Computed values

monoclinic CaBN [No. 12]
functional: r2SCAN meta-GGA
ρ: 2.70 g/cm^3
energy relative to the most stable decomposition products: 79 meV/atom
cohesive energy E_c: 5.39 eV per atom
DOS at E_F: 0.21 per eV per atom

CuBe2GaS4 [I-4]
functional: r2SCAN meta-GGA
optical dielectric constant: 5.95
frequency of the softest optical mode at the Brillouin-zone center: 114 cm^-1
highest zone-centre vibrational frequency including the LO shift: 593 cm^-1
mean polar phonon frequency: 278 cm^-1

orthorhombic CsReO4 [No. 62]
functional: HSE06 hybrid DFT
calculated direct band gap: 5.99 eV
bandgap calculated with spin–orbit coupling (SOC): 5.98 eV

rhombohedral RbBe2(BO3)F2 [No. 155]
functional: r2SCAN+rVV10
ρ: 3.05 g/cm^3
energy relative to the most stable decomposition products: -28 meV/atom
cohesive energy E_c: 5.88 eV per atom

hexagonal Bi2S3 [No. 186], temperature: 300, bands: hse06, carriers: electrons, doping: 19
functional: AMSET (r2SCAN's bands fitted to HSE06's, with spin-orbit coupling)
relative contribution of polar optical phonons to electron scattering in the pure crystal at room temperature: 96 %
thermoelectric power from AMSET for 10¹⁹ electrons/cm³ at room temperature: -170 μV K⁻¹

PbBiTe4 [P-3m1]
functional: r2SCAN+rVV10
ρ: 7.48 g/cm^3
cohesive energy E_c: 2.86 eV per atom

2H-LiNbS2 [P63/mmc], temperature: 300, bands: hse06, carriers: holes, doping: 19
functional: phonons at Γ and the response to a field (r2SCAN)
static dielectric constant used in AMSET: 14.7
effective energy of the polar optical phonons: 48 meV

tetragonal Li2Be(CN2)2 [No. 132]
functional: HSE06 hybrid DFT
V/N: 12.5 Å^3/atom

vacancy-ordered double perovskite Rb2HfBr6 [No. 225]
functional: r2SCAN+rVV10
V/N: 32.8 Å^3/atom

BaNb2O5 [I-4m2]
functional: r2SCAN meta-GGA
energy width ΔE of the transparent range above the lowest plasmon resonance: 1.73 eV
hyperbolic bandwidth: 1.08 eV
chroma in the L*a*b* color space: 56
color coordinate L*: 59
a* value: 37
b* component in CIE L*a*b* color space: 43

CrB-type TaB
functional: r2SCAN meta-GGA
lowest principal value of ρ_e-ph at room temperature from the r2SCAN functional: 7.88 uOhm cm
ρ_max/ρ_min over crystal directions in r2SCAN: 1.5
r2SCAN electron-phonon resistivity at 77 K in the Ziman approximation: 0.90 uOhm cm
phonon-limited TCR at room temperature: 0.44 % per K
Drude mean free time of electrons at room temperature from the r2SCAN functional: 20.5 fs
intraband plasma energy at the r2SCAN level: 5.14 eV

MoSi [P213]
functional: r2SCAN meta-GGA
V/N: 14.3 Å^3/atom

lambda-Ta2O5 [No. 55]
functional: r2SCAN meta-GGA
ρ: 8.51 g/cm^3
energy relative to the most stable decomposition products: 22 meV/atom
cohesive energy E_c: 7.37 eV per atom
experiment: Ta2O5 (phase not stated): cohesive energy 7.16 eV per atom (atomization enthalpy at 298 K, from measured heats, thermochemical cycle); Ta2O5 (α, orthorhombic (low)): density 8.3 g/cm³

trigonal PbBiTe [No. 156]
functional: r2SCAN+rVV10
ρ: 9.12 g/cm^3
energy relative to the most stable decomposition products: 321 meV/atom
cohesive energy E_c: 2.72 eV per atom
DOS at E_F: 0.64 per eV per atom

monoclinic IrSbAs [No. 14], start: r²SCAN
functional: GW (G0W0@r2SCAN)
calculated E_gap: 1.31 eV
experiment: IrSbAs (phase not stated): band gap 0.4 eV (ceramic, approximate thermal gap, sintered sample, data up to 800 K, resistivity versus temperature)

hexagonal WMoSe4 [No. 187]
functional: r2SCAN+D4
m*_DOS,e: 2.31 m_0
smallest splitting between the lowest and next conduction bands near the conduction band minimum: 0.33 eV
effective electron mass m_n* in the direction of lowest mass: 0.58 m_0
maximum directional electron effective mass: 8.82 m_0
CB to CB+1 separation ΔE at the CBM k-point: 0.33 eV
valence-band DOS effective mass: 1.60 m_0